compound; space group; system; functional; result; experimental value
MgCdHg4Se6; C2, #5; 2 + 2 superlattice; PBEsol; "crystal density 7.862 g/cm³; mean distance to the closest neighbouring atom 2.549 Å; a 7.216 Å; b lattice parameter 4.241 Å; lattice constant c 39.13 Å; angle β between the conventional lattice vectors a and c 94.53 degrees"; -
Ca4AsPO; P4/mmm, #123; 2 + 2 superlattice; PBEsol; "crystal density 3.088 g/cm³; mean distance to the closest neighbouring atom 2.529 Å; a 4.483 Å; lattice constant c 15.10 Å; P–neighbour distance averaged over the 9 closest atoms 3.091 Å; As–neighbour distance averaged over the 9 closest atoms 3.116 Å"; -
Hg2TeSe; P3m1, #156; 2 + 2 superlattice; r2SCAN; "crystal density 7.733 g/cm³; mean distance to the closest neighbouring atom 2.741 Å; a 4.516 Å; lattice constant c 14.78 Å; Se–neighbour distance averaged over the 4 closest atoms 2.718 Å; Te–neighbour distance averaged over the 4 closest atoms 2.820 Å"; -
Cd4AsPCl2; Pm, #6; 2 + 2 superlattice; PBEsol; "crystal density 4.646 g/cm³; mean distance to the closest neighbouring atom 2.554 Å; a 6.804 Å; b lattice parameter 4.331 Å; lattice constant c 15.20 Å; angle β between the conventional lattice vectors a and c 90.06 degrees"; -
ZrTiSe4; P-3m1, #164; 2 + 2 superlattice; PBE+D3(BJ); "crystal density 5.659 g/cm³; mean distance to the closest neighbouring atom 2.615 Å; a 3.611 Å; lattice constant c 23.64 Å; Ti–neighbour distance averaged over the 6 closest atoms 2.569 Å; Zr–neighbour distance averaged over the 6 closest atoms 2.661 Å"; -
In2GaAsPSb; Pm, #6; 1 + 1 superlattice; PBEsol; "crystal density 5.321 g/cm³; mean distance to the closest neighbouring atom 2.538 Å; a 7.356 Å; b lattice parameter 4.256 Å; lattice constant c 10.51 Å; angle β between the conventional lattice vectors a and c 90.07 degrees"; -
CoNiGeSi; Pmn21, #31; 2 + 2 superlattice; PBE; "crystal density 7.132 g/cm³; mean distance to the closest neighbouring atom 2.311 Å; a 3.180 Å; b lattice parameter 10.82 Å; lattice constant c 5.908 Å; Ni–neighbour distance averaged over the 10 closest atoms 2.560 Å"; -
LuZr; P-6m2, #187; 1 + 1 superlattice; PBE; "crystal density 8.550 g/cm³; mean distance to the closest neighbouring atom 3.276 Å; a 3.363 Å; lattice constant c 5.277 Å; Lu–neighbour distance averaged over the 12 closest atoms 3.320 Å; Zr–neighbour distance averaged over the 12 closest atoms 3.320 Å"; -
HfZrW2C2; P3m1, #156; 1 + 1 superlattice; PBEsol; "crystal density 13.12 g/cm³; mean distance to the closest neighbouring atom 2.176 Å; a 3.105 Å; lattice constant c 10.03 Å; Hf–neighbour distance averaged over the 3 closest atoms 2.238 Å; Zr–neighbour distance averaged over the 3 closest atoms 2.264 Å"; -
Ga3AlN2Sb2; Cm, #8; -; PBEsol; "crystal density 5.728 g/cm³; mean distance to the closest neighbouring atom 2.112 Å; a 14.71 Å; b lattice parameter 3.110 Å; lattice constant c 7.039 Å; angle β between the conventional lattice vectors a and c 114.0 degrees"; -
NiB; Pnma, #62; -; PBEsol; "crystal density 7.332 g/cm³; mean distance to the closest neighbouring atom 1.947 Å; a 5.421 Å; b lattice parameter 2.959 Å; lattice constant c 3.925 Å; Ni–neighbour distance averaged over the 7 closest atoms 2.135 Å"; NiB (CrB type, Cmcm): density = 7.13 g/cm³
Y2MnNiO6; P-6m2, #187; 1 + 1 superlattice; LDA; "crystal density 5.548 g/cm³; mean distance to the closest neighbouring atom 1.925 Å; a 3.476 Å; lattice constant c 11.08 Å; Mn–neighbour distance averaged over the 5 closest atoms 1.932 Å; Ni–neighbour distance averaged over the 5 closest atoms 1.926 Å"; -
MoB2; P63/mmc, #194; -; PBEsol; "crystal density 7.201 g/cm³; mean distance to the closest neighbouring atom 1.932 Å; a 3.004 Å; lattice constant c 13.87 Å; Mo–neighbour distance averaged over the 10 closest atoms 2.330 Å"; MoB2 (hexagonal, P6/mmm): density = 7.8 g/cm³
HfTiNb2C2N2; P3m1, #156; 2 + 2 superlattice; r2SCAN; "crystal density 8.812 g/cm³; mean distance to the closest neighbouring atom 2.203 Å; a 3.073 Å; lattice constant c 21.39 Å; Ti–neighbour distance averaged over the 6 closest atoms 2.192 Å; Hf–neighbour distance averaged over the 6 closest atoms 2.255 Å"; -
LiCdB2; P-3m1, #164; 4 + 4 superlattice; PBEsol; "crystal density 4.799 g/cm³; mean distance to the closest neighbouring atom 2.026 Å; lattice constant c 12.97 Å; Cd–neighbour distance averaged over the 3 closest atoms 2.460 Å"; -
V2SSeTe2; P3m1, #156; -; PBE+D3(BJ); "crystal density 6.232 g/cm³; mean distance to the closest neighbouring atom 2.501 Å; a 3.376 Å; lattice constant c 12.63 Å; V–neighbour distance averaged over the 6 closest atoms 2.550 Å"; -